Computed values

Compound & Space group & Method & Remark & Result \\
\hline
orthorhombic Ba$_{3}$Bi$_{2}$ & Pnma, no. 62 & r2SCAN+rVV10 & - & shear modulus 13 GPa; Young's modulus 34 GPa \\
tetragonal FeCoAl$_{4}$ & P4/mmm, no. 123 & r²SCAN & - & density 3.98 g/cm³; energy above competing phases 283 meV/atom; cohesive energy 4.02 eV/atom; states at Fermi level 0.63 per eV per atom \\
monoclinic GaTi$_{3}$O$_{6}$ & C2, no. 5 & r2SCAN+U & - & volume 10.5 Å³/atom \\
orthorhombic Pt$_{2}$IrO$_{6}$ & Pnnm, no. 58 & r²SCAN & the magnetic order is undecided & largest atomic moment 0.39 μB; magnetisation 0.00 T; size of the spin polarisation at Fermi level 0.00 %; lead of parallel spins over the best other order -3 meV per magnetic atom \\
SrCaMoO5 & P21/c & r²SCAN & - & calculated least direct gap 2.66 eV \\
(21-1) monoclinic Fe$_{3}$Ni$_{2}$ surface & C2/m, no. 12 & PBEsol & - & surface energy 2.45 J/m2 \\
tetragonal ordered Mg$_{0.5}$Hg$_{0.5}$Te & I-42d, no. 122 & HSE06 & - & calculated band gap 1.63 eV \\
(110) γ-selenium dioxide surface & Pmc2$_{1}$, no. 26 & r2SCAN+rVV10 & - & surface energy 0.58 J/m2 \\